Simulation summary

boron replacing aluminum paired with oxygen replacing nitrogen at the 180-degree domain wall on (10-10) in wurtzite AlN, IDB*, zigzag orientation, q = +1, defect components at r1 = (0.333, 0.667, 0) and r2 = (-0.333, 0.333, 0) (non-polar parent cell), wall cross-section 93 Å² per defect / LDA on r2SCAN+rVV10 geometries (remark: not checked against measurements; uncorrected for its images' field, which can attract the wall) / trapping energy of the defect at the domain wall, positive if attractive 0.344 eV / abs(E_domain 1 − E_domain 2) of the defect 0.000 eV
Na-on-Pb substitution at the (101) wall between head-to-tail 90° domains in tetragonal PbTiO₃, DW area 89 Å² per defect, defect charge state -1, frac. coords. (0, 0, 0) in the nonpolar parent cell / r2SCAN+rVV10 (remark: not checked against measurements; the periodic cell distorts the wall's potential step; uncorrected for its images' field, which can attract the wall) / trapping energy of the defect at the domain wall, positive if attractive 0.036 eV / abs(E_domain 1 − E_domain 2) of the defect 0.000 eV
180° domain wall on (010) in ferroelectric orthorhombic Pca2_1 Hf₀.₅Zr₀.₅O₂ with Ta substituted for Hf at the wall, tetragonal pattern preserved, polar layers aligned, layered cation ordering alternating along c, charge state +1, defect at (0, 0, 0) in the nonpolar parent cell, one defect per 53 Å² of wall area / LDA on r2SCAN+rVV10 geometries (remark: not checked against measurements; uncorrected for its images' field, which can attract the wall) / trapping energy of the defect at the domain wall, positive if attractive 0.194 eV / abs(E_domain 1 − E_domain 2) of the defect 0.000 eV
substitutional Al on the Zn site at the 180° domain wall lying in the (11-20) plane of wurtzite ZnO, armchair polarity inversion boundary, +1 charge state, one defect for every 116 Å² of boundary / LDA on r2SCAN+rVV10 geometries (remark: not checked against measurements; uncorrected for its images' field, which can attract the wall) / trapping energy of the defect at the domain wall, positive if attractive 0.051 eV / abs(E_domain 1 − E_domain 2) of the defect 0.000 eV
N in place of O at the 180° domain wall on (11-20) in R3c LiNbO3, the Y wall, charge -1, defect at (0.875, 0.25, 0.625) of the non-polar parent's rhombohedral cell, one defect per 82 Å² of wall / r2SCAN+rVV10 (remark: not checked against measurements; uncorrected for its images' field, which can attract the wall) / trapping energy of the defect at the domain wall, positive if attractive 0.083 eV / abs(E_domain 1 − E_domain 2) of the defect 0.000 eV
Nb-site V at the (11-20) 180° domain boundary in R3c LiNbO₃, Y wall, defect charge 0 e, site (0, 0, 0) of the paraelectric rhombohedral parent cell, A_wall = 82 Å² per defect / HSE06 on r2SCAN+rVV10 geometries (remark: not checked against measurements) / trapping energy of the defect at the domain wall, positive if attractive -0.022 eV / abs(E_domain 1 − E_domain 2) of the defect 0.002 eV
substitutional Al on the Ga site at the 180° domain wall lying in the (10-10) plane of wurtzite GaN, zigzag IDB* wall, defect charge q = 0, A_wall = 99 Å² per defect / r2SCAN+rVV10 (remark: not checked against measurements) / trapping energy of the defect at the domain wall, positive if attractive 0.059 eV / abs(E_domain 1 − E_domain 2) of the defect 0.000 eV
vacancy on the O sublattice at the 180° ferroelectric domain wall on (100) in polar orthorhombic (Pca2₁) ZrO₂, no sign change of the tetragonal X2⁻ mode, polar layers in register, net charge 0, defect at fractional position (0.25, 0.75, 0.25) of the nonpolar parent, O site with CN = 3, wall area 51 Å² per defect / PBEsol on r2SCAN+rVV10 geometries (remark: not checked against measurements; the wall slides freely from some places; the fixed cell favours places midway through a step) / trapping energy of the defect at the domain wall, positive if attractive 0.117 eV
Sc_Al–Sc_Al pair at the 180° (10-10) domain wall in wurtzite AlN, IDB*, zigzag orientation, q = 0, defect components at r1 = (0.333, 0.667, 0) and r2 = (-0.333, 0.333, 0.5) (non-polar parent cell), wall cross-section 93 Å² per defect / r2SCAN on r2SCAN+rVV10 geometries (remark: not checked against measurements) / trapping energy of the defect at the domain wall, positive if attractive 0.035 eV / abs(E_domain 1 − E_domain 2) of the defect 0.000 eV
180° domain wall on (010) in ferroelectric orthorhombic Pca2_1 HfO₂ with Ce substituted for Hf at the wall, locally Pbca wall with tetragonal-mode reversal but no polar-layer shift, one q = 0 defect per 53 Å² of wall, located at (0, 0, 0) in the non-polar parent cell / HSE06 on r2SCAN+rVV10 geometries (remark: not checked against measurements) / trapping energy of the defect at the domain wall, positive if attractive 0.012 eV / abs(E_domain 1 − E_domain 2) of the defect 0.001 eV
a vacancy of O at the 180° domain wall on (100) in polar orthorhombic (Pca21) HfO2, with the tetragonal pattern reversed and the polar layers in register, charge +2, defect at (0.25, 0.25, 0.25) of the non-polar parent's cell, 4-fold O site, one defect per 51 Å² of wall / r2SCAN+rVV10 (remark: not checked against measurements; the wall slides freely from some places; uncorrected for its images' field, which can attract the wall) / trapping energy of the defect at the domain wall, positive if attractive 0.335 eV
180° domain wall on (010) in ferroelectric orthorhombic Pca2_1 HfO₂ with La substituted for Hf at the wall, tetragonal motif maintained across the boundary, polar layers not offset, defect with charge -1 at (0, 0, 0) in the paraelectric parent cell, 53 Å² of boundary per defect / PBEsol on r2SCAN+rVV10 geometries (remark: not checked against measurements; uncorrected for its images' field, which can attract the wall) / trapping energy of the defect at the domain wall, positive if attractive 0.246 eV / abs(E_domain 1 − E_domain 2) of the defect 0.000 eV
Sc substituting for Ti at the 180° domain wall on (100) in tetragonal PbTiO₃, coherently strained on SrTiO₃, defect in the -1 charge state at (0.5, 0.5, 0.5) of the non-polar reference cell, areal defect density on the wall 1/65 Å⁻² / r2SCAN+rVV10 (remark: not checked against measurements; uncorrected for its images' field, which can attract the wall) / trapping energy of the defect at the domain wall, positive if attractive 0.106 eV / abs(E_domain 1 − E_domain 2) of the defect 0.000 eV
W in place of Hf at the 180° domain wall on (010) in polar orthorhombic (Pca21) HfO2, with the tetragonal pattern reversed and the polar layers in register, which is locally Pbca, charge +2, defect at (0, 0, 0) of the non-polar parent's cell, one defect per 106 Å² of wall / r2SCAN+rVV10 (remark: not checked against measurements; uncorrected for its images' field, which can attract the wall) / trapping energy of the defect at the domain wall, positive if attractive -0.008 eV / abs(E_domain 1 − E_domain 2) of the defect 0.000 eV
Mg in place of Al paired with Hf in place of Al at the 180° domain wall on (10-10) in wurtzite AlN, the zigzag inversion boundary IDB*, charge 0, defect at (0.333, 0.667, 0) and (-0.667, -0.333, 0) of the non-polar parent's cell, one defect per 93 Å² of wall / PBEsol on r2SCAN+rVV10 geometries (remark: not checked against measurements) / trapping energy of the defect at the domain wall, positive if attractive 0.081 eV / abs(E_domain 1 − E_domain 2) of the defect 0.000 eV
proton bound to oxygen at the 180-degree domain wall on (010) in polar orthorhombic (Pca21) HfO₂, Pbca-like wall, tetragonal distortion reversed, polar layers in registry, charge state +1, defect at (0.25, 0.75, 0.25) in the nonpolar parent cell, 3-fold coordinated O site, one defect per 53 Å² of wall area / HSE06 on r2SCAN+rVV10 geometries (remark: not checked against measurements; uncorrected for its images' field, which can attract the wall) / trapping energy of the defect at the domain wall, positive if attractive 0.016 eV / abs(E_domain 1 − E_domain 2) of the defect 0.000 eV